DFT results

compound; theory; remark; distance to the nearest Ru atom (at its lowest site) [Å]; height above the clean surface's outermost atom (at its lowest site) [Å]; Bader charge (at its lowest site) [e]; magnitude of its Hirshfeld spin moment (at its lowest site) [μB]
single molybdenum adatom on Ru(0001) whose surface layer is a quarter Ta; r2SCAN+rVV10; the added element's arrangement is assumed; 2.34; 1.64; 0.45; 0.00